First-principles data

Within GGA-PBEsol, cubic BaPbFeBiO₆ (space group F4̄3m) (spin polarization neglected) is found to have a total energy with respect to the ferromagnetically initialised solution of 1110 meV per Fe atom.
Within r2SCAN meta-GGA, tetragonal Li₂FeTe₂ (space group P4̄m2) (alternating spin-up and spin-down (100) planes) (remark: doubtful: it includes the strain energy of another functional's geometry) is found to have a total energy with respect to the ferromagnetically initialised solution of -65.62 meV per Fe atom.
rhombohedral Fe₂InO₄ (space group R3̄m) (alternating spin-up and spin-down (101̄0) planes) was studied in GGA-PBE (remark: doubtful: it includes the strain energy of another functional's geometry), where its total energy with respect to the ferromagnetically initialised solution equals -117.8 meV per Fe atom.
Within r2SCAN meta-GGA, LaFe3Si2 (space group P6/mmm) (spins alternating (0001) planes) (remark: doubtful: it includes the strain energy of another functional's geometry) is found to have a total energy with respect to the ferromagnetically initialised solution of -115.9 meV per Fe atom.
Within DFT-LDA, rhombohedral SbFeO₃ (space group R3c) (alternating spin-up and spin-down (0001) planes) (remark: doubtful) is found to have a total energy with respect to the ferromagnetically initialised solution of -114.5 meV per Fe atom.
Within DFT-LDA, rhombohedral LaFeO₃ (alternating spin-up and spin-down (0001) planes) (remark: doubtful: it includes the strain energy of another functional's geometry) is found to have a total energy with respect to the ferromagnetically initialised solution of 299.0 meV per Fe atom.
Within GGA-PBE, rhombohedral FePt (space group R3̄m) (alternating spin-up and spin-down (101̄1) planes) (remark: doubtful: it includes the strain energy of another functional's geometry) is found to have a total energy with respect to the ferromagnetically initialised solution of 122.2 meV per Fe atom.
Within DFT-LDA, FeSb (space group P63/mmc) (spins alternating (10-10) planes) (remark: doubtful: it includes the strain energy of another functional's geometry) is found to have a total energy with respect to the ferromagnetically initialised solution of -46.27 meV per Fe atom.